Computed values

compound	case	method	remark	result
freestanding (010)-oriented film of θ-phase Al2O3 (C2/m, 3 cation layers thick)	Miller indices referred to a 11.8 × 2.9 × 5.6 Å cell, clean surface	one-shot HSE06 on r2SCAN+rVV10 orbitals and geometries	not checked against measurements; the film left that phase as it relaxed, and what it became depends on the search; the k-mesh can miss a band edge	ionisation energy (mean of both faces) 8.70 eV; electron affinity (mean of both faces) 3.12 eV; calculated band gap (counting any surface states) 5.6 eV
the gas-phase reaction Ru(chd)(CO)2 + HOSiH2OSiH2OH → RuH(OSiH2OSiH2OH)(chd)(CO)2	second reactant: a molecular model of a pair of neighbouring silanols; surface modeled: silica; chd: 1,3-cyclohexadiene	ωB97M-V//ωB97X-D3(BJ)	not checked against measurements; the new group bends back onto the metal, which a surface may not allow	reaction enthalpy at 298 K -51.0 kJ/mol; Gibbs energy of reaction at 100 °C and 1 bar 25.8 kJ/mol; Gibbs energy of reaction at 200 °C and 1 bar 46.7 kJ/mol; Gibbs energy of reaction at 300 °C and 1 bar 67.6 kJ/mol; Gibbs energy of reaction at 400 °C and 1 bar 88.4 kJ/mol
an adatom of Au on free-standing monolayer 1T-ZrSe2	-	rev-vdW-DF2	not checked against measurements	binding energy of the free neutral atom to the sheet (positive if bound) 1.89 eV
TaBr5 + SiH2Cl2 → Ta(SiHCl2)Br4 + HBr (silylation, gas phase)	-	PW6B95-D3(BJ)//ωB97X-D3(BJ)	not checked against measurements	reaction enthalpy at 298 K 99.2 kJ/mol
amorphous Ga-Zn oxide (Ga:Zn = 5:1)	Zn atom (neighbours O at 1.92, 1.94 and 1.97 Å; nearest metal Ga at 3.10 Å; 4.38 Å from the defect) at an O vacancy (charge +1; the missing O was bonded to 3 Ga and 1 Zn; nearest metals Ga at 1.6 Å, Zn at 2.2 Å, Ga at 2.5 Å, Ga at 2.5 Å and Ga at 3.2 Å)	LAK on r2SCAN geometries	not checked against measurements; a learned potential made the glass; the isotropic part lacks core polarization; this form is never the stable one in HSE06	isotropic ⁶⁷Zn hyperfine coupling 34.3 MHz; principal ⁶⁷Zn hyperfine value (smallest in size) 33.0 MHz; principal ⁶⁷Zn hyperfine value (middle in size) 33.7 MHz; principal ⁶⁷Zn hyperfine value (largest in size) 36.3 MHz
O vacancy holding one H in amorphous In-Zn oxide (In:Zn = 1:3)	avg. of 4 sites, NN = 2 In + 2 Zn, εF at CBM, vs. 1/2 O2 and 1/2 H2	HSE06	a learned potential made the glass; not checked against measurements	formation energy (charge +1) 2.92 eV
gas-phase reaction Nb(OH)5 → Nb(OH)4 + OH	-	a collision-limit estimate on r2SCAN-D4//PBE0-D3(BJ)	not checked against measurements	log10 of an upper bound on the high-pressure rate constant in s⁻¹ (200 °C) -27.7; log10 of an upper bound on the high-pressure rate constant in s⁻¹ (300 °C) -19.7; log10 of an upper bound on the high-pressure rate constant in s⁻¹ (400 °C) -14.1
Ne–Ca pair (neutral atoms, isolated)	lowest-energy state found, classical scattering from the repulsive branch, as a function of c.m. collision energy	scalar-relativistic r2SCAN	not checked against measurements	momentum-transfer cross section (at 100 eV) 2.62 Å²; momentum-transfer cross section (at 300 eV) 1.38 Å²; momentum-transfer cross section (at 1000 eV) 0.651 Å²; momentum-transfer cross section (at 3000 eV) 0.265 Å²
p(2×1)-O/Mo(110) (0.5 ML, threefold hollow)	Cl atom (in Cl3Hf; bonded to Hf, and to Mo of the surface) of the adsorbed product of the step HfCl4 → HfCl3* + Cl*, 0.89 nm⁻² coverage	RPBE ΔSCF on r2SCAN+rVV10 geometries	not checked against measurements; the product may have lower forms	core-level Cl 2p3/2 binding-energy shift (relative to Cl bonded to Hf in gaseous HfCl4, after adding the adsorbate-free surface's work function) -1.98 eV
a-InGaZnO4 (cooling rate 3 K/ps)	O atom (bonded to 2 In and 2 Zn; 3.61 Å from the defect) at interstitial H (charge +1; as a hydroxyl; nearest metals Ga at 2.4 Å, In at 2.6 Å, Zn at 2.7 Å, Zn at 2.7 Å and Ga at 2.9 Å)	r2SCAN	such values missed their lab check; a learned potential made the glass	quadrupole coupling C_Q of ¹⁷O -2.84 MHz; field-gradient asymmetry η 0.33
amorphous ternary oxide containing indium and zinc in a mole ratio of 2 to 1	O atom (bonded to 3 In and 1 Zn; 3.29 Å from the defect) at an O vacancy holding one H (charge -1; as H on metal; the missing O was bonded to 3 In and 1 Zn; nearest metals Zn at 1.8 Å, In at 1.8 Å, In at 2.2 Å, Zn at 2.9 Å and In at 3.2 Å)	HSE06 on r2SCAN geometries	such values missed their lab check; a learned potential made the glass; it may ionize in a larger cell; metals trap two of the electrons, and in HSE06 such forms are almost never as stable as charge +1	quadrupole coupling C_Q of ¹⁷O -1.19 MHz
Si(100)-(2×1) with two F atoms per dimer, one at each end	C atom (bonded to H and 2 C; one of 3 alike) of intact adsorbed pyridine, 0.85 nm⁻² coverage	HSE06 ΔSCF on r2SCAN+rVV10 geometries	at best metastable, as a reacted form is lower; less sure, as electrons probably drifted into a level that the hole pulls down	core-level C 1s binding energy (from the vacuum level of the adsorbate-free surface, calibrated to one measured line) 291.84 eV
vacuum-separated Hf0.5Zr0.5O2 (001) slab containing 6 cation planes and constructed from the non-centrosymmetric orthorhombic structure (space group Pca2_1)	polar axis along c, alternating Hf and Zr planes, 1 H2O adsorbed on each surface and 1 H⁺ transferred from the positive to the negative surface per 26 Å² cell	r2SCAN+rVV10	not checked against measurements; rough, as the bare film leaves this phase	energy change from the bare film (per cell, taking up H2O, negative if favorable) -3.466 eV
amorphous In-Ga-Zn oxide (In:Ga:Zn = 1:1:2)	H atom (of a hydroxyl; nearest O at 0.968 and 2.60 Å; its O has Ga at 1.91 Å (which has 4 O), Zn at 2.00 Å (4 O)) at interstitial H (charge +1; as a hydroxyl; nearest metals Ga at 2.4 Å, Zn at 2.5 Å, Ga at 3.2 Å, In at 3.3 Å and In at 3.6 Å)	LAK on r2SCAN geometries	such values missed their lab check, which had only other elements; a learned potential made the glass	quadrupole coupling C_Q of ²H 0.297 MHz; field-gradient asymmetry η 0.06
Pd adatom on free-standing 1H-MoS2 monolayer with a MoS_3 vacancy cut from the upper face, one Mo removed with three of its S neighbours	-	HSE06+rVV10 on r2SCAN+rVV10 geometries	not checked against measurements; assumes that the spin changes freely; leaving the opening costs more	barrier to pass through the sheet from where it lands (from above) 0.68 eV; barrier to pass through the sheet from where it lands (from below) 0.04 eV
one CH4 molecule on free-standing monolayer h-BN with a ten-atom hole (two fused rings) whose 8 rim atoms each carry one H	the relaxed defect's two sides differ, and one is called the upper	transition-state theory on RPBE-D3(0) on r2SCAN+rVV10 geometries	not checked against measurements; rough, by a factor of ten or more; no tunnelling	log10 of the rate of crossing the barrier through the sheet in s⁻¹ (per opening, from the gas at 1 bar, 25 °C) 3.9; log10 of the rate of crossing the barrier through the sheet in s⁻¹ (per opening, from the gas at 1 bar, 400 °C) 5.4
reaction AlCpI* → AlI* + (Cp)* on Al-terminated γ-TiAl(110)	-	r2SCAN+rVV10//rev-vdW-DF2	the same calculation in rev-vdW-DF2 missed its lab check; the slab's lower magnetic state isn't used	activation barrier from the adsorbed reactant 0.41 eV
AlN(0001) with a mixed 3:1 OH:H2O termination covering all outermost Al atoms	etch step *Al + *OH + HBr(g) → *Al-Br + H2O(g) (HBr turning OH into H2O), 1.00 nm² supercell	r2SCAN+rVV10	not checked against measurements; other bonds change too; the polar slab has an unscreened field; the surface is metastable, as it has a lower form	reaction energy (from the separated reactants to the separated products) -0.26 eV; reaction energy (from the separated reactants to the adsorbed products, before desorption) -0.57 eV; desorption energy of the gaseous product 0.31 eV
amorphous In-Zn oxide (In:Zn = 5:1)	Zn atom (bonded to 5 O; 3.68 Å from the defect) at an O vacancy (charge 0; the missing O was bonded to 4 In; nearest metals In at 1.8 Å, In at 2.0 Å, In at 2.8 Å, In at 2.8 Å and In at 3.7 Å)	HSE06 on r2SCAN geometries	such values missed their lab check; a learned potential made the glass; the structure isn't a minimum in HSE06; it may ionize in a larger cell; includes a lasting rearrangement of the glass	quadrupole coupling C_Q of ⁶⁷Zn -28.2 MHz
clean AlN (10-10) facet	reaction Be (adatom) + Al (top layer) → Be (top layer) + Al (adatom) (incorporation of an adatom), surface cell area 1.23 nm²	ωB97M-V//r2SCAN+rVV10	not checked against measurements	incorporation energy (negative if favourable) -0.74 eV
CH3C(O)O* → CH3CO* + O* on Rh(111)	-	optB88-vdW//rev-vdW-DF2	not checked against measurements	reaction energy (each species adsorbed separately) 0.25 eV
beta-Ga2O3	substitutional Ag impurity at the Ga site, Ga site with 6 O ligands, mean bond length 2.00 Å, net spin moment 1 μB when the charge is +1 and 2 μB when it is 0	HISS + one-dimensional multiphonon theory with HSE06 coupling	the host also self-traps holes; from an extrapolated curve; such values missed their lab check badly, and real capture can be far faster	direct multiphonon capture cross-section at 300 K (hole capture at charge 0) 3.3e-15 cm²
H_i near the m-HfO2(001)/a-SiO2 interface	3.4 Å into the amorphous SiO2 from interface 2, bonded to 1 O at charge +1, bonded to 1 Si at charge -1, Fermi level at the VBM of monoclinic HfO2, against H2 molecules	HISS	one site in one model; its depth differs with its charge; not checked against measurements	formation energy (charge +1) -3.73 eV
methylated a-SiO2 slab modeling SiOCH, bearing 2.8 Si-CH3 groups and 1.4 OH groups per nm²	bis(ethylcyclopentadienyl)ruthenium adsorbed on a full inhibitor layer of (dimethylamino)trimethylsilane (bound by SiMe3(NMe2) + H* → SiC3H9* + C2H7N; 0.7 per nm²), 1.45 nm² surface unit cell	rev-vdW-DF2//r2SCAN+rVV10	not checked against measurements; one patch of a glass that a learned potential made; the slab may have a lower form	molecular adsorption energy (negative if bound) -0.67 eV
gas-phase reaction SiH2(NMe2)2 + H2O → SiH(NMe2)2(OH) + H2	-	transition-state theory on ωB97M(2)//PBE0-D3(BJ)	not checked against measurements; the barrier from the reactants' complex may be much higher	log10 of the rate per molecule in s⁻¹ under 100 Pa of the co-reactant (200 °C) -11.9; log10 of the rate per molecule in s⁻¹ under 100 Pa of the co-reactant (300 °C) -9.5; log10 of the rate per molecule in s⁻¹ under 100 Pa of the co-reactant (400 °C) -7.8
bare Ge(100), with buckled dimers (p(2×2))	surface Ge atom (bonded to 3 Ge; 0.8 Å below the surface's top heavy atom; one of 4 alike)	r2SCAN on r2SCAN+rVV10 geometries	-	Bader charge of Ge (ground state) 0.05 e
gas-phase reaction of Rh(CH2CHCH2)(CO)2 with NH3 giving the oxidative-addition product RhH(CH2CHCH2)(NH2)(CO)2	-	PBE0-D3(BJ)//ωB97X-D3(BJ)	the same calculation in ωB97M-V missed its lab check on transition metals' reaction enthalpies; a species has a lower, rearranged form	reaction enthalpy at 298 K 123.4 kJ/mol
zinc-blende ZnTe	substitutional Ta impurity at the Zn site	HSE06	spin-orbit coupling matters here, and is left out; less sure for a partly filled d or f shell; a charge may not be stable	transition level above valence band (+2/+1) 0.19 eV; transition level below conduction band (+2/+1) 2.13 eV
bare Mo(110) versus amorphous SiO2 with 4.1 OH per nm²	initial uptake of MoO2Br2 after the inhibitor acetylacetone (enol) (100 Pa; a layer with a one-molecule gap in each cell wherever it stays), precursor at 10 Pa	transition-state theory on rev-vdW-DF2//r2SCAN+rVV10 (no better than guessing on published processes)	this method missed its lab check on sticking probabilities; first steps on ideal surfaces, not a film's selectivity; one patch of a glass that a learned potential made; the limits are for a further step that takes 1 s or no time; the slab has a lower form; this approach missed its lab check on selectivity; uptake on Mo(110) may be too high	lower limit of log10 of the uptake rate on Mo(110) over that on SiO2 (250 °C) 3.4; lower limit of log10 of the uptake rate on Mo(110) over that on SiO2 (400 °C) 3.8; lower limit of log10 of the uptake rate on Mo(110) over that on SiO2 (550 °C) 4.0; upper limit of log10 of the uptake rate on Mo(110) over that on SiO2 (250 °C) 6.5; upper limit of log10 of the uptake rate on Mo(110) over that on SiO2 (400 °C) 6.2; upper limit of log10 of the uptake rate on Mo(110) over that on SiO2 (550 °C) 6.0
bare W(110) slab	reaction [C2H3O2]* + MoO2Cl2 → Cl* + [C2H3O2]MoO2Cl* at a full inhibitor layer of acetic acid (bound by AcOH → C2H3O2* + ½ H2; 7.4 per nm²), 1.48 nm² surface unit cell	r2SCAN+rVV10	an unconfirmed saddle	reacting Mo-O distance at the transition state 1.98 Å; reacting Mo-Cl distance at the transition state 2.93 Å; reacting Cl-W distance at the transition state 3.95 Å
bare cubic TaN(100), distorted	reaction HfI4 → HfI3* + I*, 1.54 nm² cell, gas at 10 Pa	transition-state theory on optB88-vdW//r2SCAN+rVV10	r2SCAN+rVV10 missed its lab check on sticking probabilities; a structure isn't fully relaxed; its electronic state is in doubt; the ideal slab's distortion is peculiar to this cell	log10 of the forward rate per site in s⁻¹, ignoring the reverse reaction (250 °C) 3.9
aqueous half-reaction [RuF3(OH)(H2O)2] + H⁺ + e⁻ ⇌ [RuF3(H2O)3]	-	ωB97M-V/C-PCM//B3LYP-D4 with no outer waters	the same calculation in ωB97M-V/SMD missed its lab check	standard reduction potential vs SHE 0.93 V